W (110), bare, (cyclopentadienyl)tris(dimethylamido)hafnium adsorbed on a full inhibitor layer of N,N-dimethylaniline (bound by PhNMe2 → C8H10N* + ½ H2; 2.0 per nm²), less one molecule per cell,, 1.48 nm² cell | r²SCAN+rVV10 | d_min(C_molecule–W_surface): 2.15 Å | height of the precursor Hf atom above the topmost heavy atom of the undisturbed layer: 1.0 Å | total Bader charge of the adsorbed molecule: -1.19 e